Calculated properties

Calculations on Mn3Pt [P63/mmc] with r2SCAN (remark: metallic, and in good metals electrons carry most of the heat) yield a bulk over shear modulus of 1.82, a longitudinal sound speed of 4.50 km/s, a transverse sound speed of 2.53 km/s, a mean sound speed of 2.82 km/s, a Debye temperature of 344 K and a minimum lattice thermal conductivity of 0.89 W/(m K).

Calculations on VPdAu2 [P21/m] with r2SCAN (remark: metallic, and in good metals electrons carry most of the heat) yield a bulk over shear modulus of 2.95, a longitudinal sound speed of 3.95 km/s, a transverse sound speed of 1.91 km/s, a mean sound speed of 2.14 km/s, a Debye temperature of 253 K and a minimum lattice thermal conductivity of 0.68 W/(m K).

With r2SCAN+rVV10, we obtain for Cs4PbCl6 [R-3c] a bulk over shear modulus of 1.87, a longitudinal sound speed of 2.69 km/s, a transverse sound speed of 1.50 km/s, a mean sound speed of 1.67 km/s, a Debye temperature of 150 K and a minimum lattice thermal conductivity of 0.29 W/(m K).

With r2SCAN+U, we obtain for Cs2KV3F12 [P-1] a bulk over shear modulus of 1.75, a longitudinal sound speed of 3.89 km/s, a transverse sound speed of 2.21 km/s, a mean sound speed of 2.46 km/s, a Debye temperature of 286 K and a minimum lattice thermal conductivity of 0.70 W/(m K).